Computed values

Compound & Symmetry & System & Method & Calculated band gap [eV] \\
\hline
ordered SrTe0.8Se0.2 & C2/m & - & HSE06 hybrid DFT & 2.39 \\
TiRuGe & P-6m2 & - & DFT (PBEsol) & 0.00 \\
MgGaTlSe2Te2 & C2 & - & r2SCAN meta-GGA & 0.79 \\
LaScInN3 & P2/m & lattice fixed to that of YScInN3 & r2SCAN meta-GGA & 0.26 \\